Q: What does r²SCAN+D3(BJ) give for C₁₆H₂₄Br₄CuN₂ (space group C2) (in the C₁₆H₂₄Cl₄CuN₂ lattice)?
A: The net spin moment is 0.0 μB/atom.